Computed values

When a neutral Se self-interstitial in Mo3WSSe7 [P3m1, No. 156] (36-atom host supercell, chemical potentials taken from the elemental phases) is calculated with rVV10, the formation enthalpy is 2.1 eV.
We ran r2SCAN+D3(BJ) on a neutral Sc-site vacancy (site 1 of 2) in GaSc3Y2N6 [C2/m, No. 12] (36-atom host supercell, chemical potentials taken from the elemental phases) (remark: doubtful: it includes the strain energy of another functional's geometry) and found that its formation enthalpy is 8.9 eV.
We ran GGA-PBEsol on neutral antisite U on the Al sublattice (12-fold site) in Al8Cu4U [I4/mmm, No. 139] (26-atom host supercell, chemical potentials taken from the elemental phases) and found that its formation enthalpy is 2.0 eV.
When a neutral Co-site vacancy (site 1 of 2) in Co3RhMn4 [I4/mmm, No. 139] (32-atom host supercell, chemical potentials taken from the elemental phases) is calculated with r2SCAN+rVV10, the formation enthalpy is 1.7 eV.
When neutral antisite Ag on the Sc sublattice (next to 7 Ag, 1 Ir and 6 Sc) in Ag5IrSc6 [Immm, No. 71] (24-atom host supercell, chemical potentials taken from the elemental phases) is calculated with HSE06 (remark: doubtful: it includes the strain energy of another functional's geometry), the formation enthalpy is 0.8 eV.
When a neutral Pd vacancy in ZrPdSn [P63/mmc] (36-atom cell, from the pure elements) is calculated with BEEF-vdW (remark: doubtful: it includes the strain energy of another functional's geometry), the formation enthalpy is 1.5 eV.
When a neutral Y vacancy in LaYNiCu [Amm2] (24-atom cell, from the pure elements) is calculated with MACE-MPA-0 (machine-learned potential), the formation enthalpy is 2.0 eV.
We ran r2SCAN+D4 on a neutral H interstitial in Zn3STe2 [P63mc] (36-atom cell, from the pure elements) (remark: doubtful: it includes the strain energy of another functional's geometry) and found that its formation enthalpy is 1.4 eV.
We ran r²SCAN on a neutral Ni-site vacancy (site 3 of 5) in GaNi14W [P4/mmm, No. 123] (32-atom host supercell, chemical potentials taken from the elemental phases) and found that its formation enthalpy is 1.8 eV.
We ran GGA-PBEsol on a neutral O interstitial in Sc6Ag5Cu [Immm] (24-atom cell, from the pure elements) and found that its formation enthalpy is -4.6 eV.
We ran r2SCAN+D3(BJ)+SOC on a neutral Bi self-interstitial in Bi3Ca5O12 [P-62m, No. 189] (40-atom host supercell, chemical potentials taken from the elemental phases) and found that its formation enthalpy is 0.3 eV.
We ran LDA on neutral antisite Si on the Ge sublattice (site 4 of 4) in SnSiGe2 [P3m1, No. 156] (32-atom host supercell, chemical potentials taken from the elemental phases) and found that its formation enthalpy is 0.1 eV.